Simulation summary

At the HSE06 on r²SCAN geometries level, an O atom (neighbours Ga at 1.83 Å (which has 4 O), Zn at 1.93 Å (3 O), Zn at 2.05 Å (4 O); 3.37 Å from the defect) at an O vacancy with one H 2.9 Å away (charge 0; as H on metal; the missing O was bonded to 1 Ga and 3 Zn; the metals nearest to the vacant site are Zn at 1.7 Å, Zn at 1.9 Å, Ga at 3.4 Å, Zn at 3.4 Å and Ga at 3.6 Å) in amorphous Ga-Zn oxide (Ga:Zn = 1:2) (remark: not checked against measurements; a learned potential made the glass; this form is never the stable one in HSE06) shows a ¹⁷O Fermi contact term of -32.8 MHz, a principal ¹⁷O HFCC (smallest in magnitude) of -26.9 MHz, a ¹⁷O hyperfine tensor eigenvalue of second-largest magnitude of -27.1 MHz and an oxygen-17 principal hyperfine parameter A of largest magnitude of -44.4 MHz.
According to r2SCAN, an O atom (neighbours Zn at 1.95 Å (which has 4 O), Zn at 1.99 Å (5 O), Zn at 2.13 Å (4 O), In at 2.14 Å (3 O); 3.32 Å from the defect) at an O vacancy with one H 4.2 Å away (charge 0; as H on metal; the missing O was bonded to 1 In and 2 Ga; the metals nearest to the vacant site are In at 1.9 Å, Zn at 2.0 Å, In at 2.4 Å, In at 2.5 Å and Ga at 3.4 Å) in amorphous InGaZnO_x (In/Ga/Zn molar ratio 4/1/1) (remark: not checked against measurements; a learned potential made the glass; the structure isn't a minimum in HSE06; this form is never the stable one in HSE06) has a ¹⁷O Fermi contact term of -30.4 MHz, a principal ¹⁷O HFCC (smallest in magnitude) of -19.0 MHz, a ¹⁷O hyperfine tensor eigenvalue of second-largest magnitude of -19.2 MHz and an oxygen-17 principal hyperfine parameter A of largest magnitude of -52.9 MHz.